First-principles data

Compound & Space group & System & experimental value & Functional & Remark & Result \\
\hline
ordered In$_{1.5}$Ga$_{0.5}$S$_{3}$ & R3, No. 146 & - & - & vdW-DF-cx & - & volume 21.6 Å³ per atom \\
Cu2CdZnO4 & P4/mmm & - & - & DFT-r2SCAN & - & density of states within about 0.2 eV of the Fermi level 0.474 states/eV per atom; shear modulus (Hill average) 44.32 GPa; Young's modulus (Hill average) 122.8 GPa; elastic constant C11 216.7 GPa; elastic constant C12 159.8 GPa; elastic constant C13 157.9 GPa \\
Ga$_{6}$P$_{4}$SbAs & Pm, No. 6 & - & - & GFN1-xTB (tight binding) & - & bulk modulus 65 GPa \\
TiSiO$_{4}$ & Cmmm, No. 65 & - & - & PET-OMat-S (machine-learned potential) & without LO-TO splitting & highest zone-center phonon frequency 829 cm⁻¹ \\
InAl$_{2}$P$_{2}$As & Imm2, No. 44 & fixed GaAl$_{2}$P$_{2}$As cell & - & HSE06@PBE & - & calculated smallest direct gap 1.774 eV \\
La$_{2}$GaInO$_{6}$ & R-3, No. 148 & - & - & DFT-PBE & - & formation energy -2.54 eV per atom \\
CuPt-ordered Ga2PAs & R3m & - & - & PBE+D3(BJ) & doubtful: it includes the strain energy of another functional's geometry & formation energy -0.34 eV per atom \\
Sr$_{2}$TiSnO$_{6}$ & I4/m, No. 87 & -3% equibiaxial strain in (100) & - & MACE-MPA-0 (machine-learned potential) & - & energy relative to the unstrained cell 24.22 meV/atom; mean in-plane stress, positive in tension -10.53 GPa \\
LaScAl$_{2}$O$_{6}$ & R32, No. 155 & - & - & GW (G0W0 from PBEsol) & - & calculated smallest direct gap 6.259 eV \\
NbW2C3 & P-6m2 & P3m1 order with 33% unlike pairs & - & rSCAN & doubtful & density of states within about 0.4 eV of the Fermi level 0.292 states/eV per atom \\
Ti$_{4}$PdPt$_{3}$Ge$_{4}$ & P-43m, No. 215 & - & - & WC & - & calculated band gap 0.88 eV \\
ordered CdSe$_{0.5}$S$_{0.5}$ & P-4m2, No. 115 & +0.75% equibiaxial strain in (001) & - & SevenNet-0 (machine-learned potential) & - & volume 28.2 Å³ per atom \\
Hf$_{3}$ZrC$_{2}$N$_{2}$ & I4/mmm, No. 139 & (001) plane strained biaxially by -2.25%, remaining dimensions unchanged & - & DFT-r2SCAN & - & density of states within about 0.2 eV of the Fermi level 0.202 states/eV per atom; energy relative to the unstrained cell 28.70 meV/atom; mean in-plane stress, positive in tension -17.70 GPa \\
wurtzite AlP & P63mc & - & AlP (F-43m): band gap 2.43 eV & GW (G0W0 from PBE) & - & calculated band gap 2.76 eV \\
MgY$_{4}$ScOs$_{2}$ & R-3m, No. 166 & under 1.5 GPa pressure & - & DFT-PBE & - & change in volume -1.710 % \\
Ga$_{3}$Ge & C2/m, No. 12 & - & - & DFT (LDA) & - & density of states within about 0.2 eV of the Fermi level 0.399 states/eV per atom \\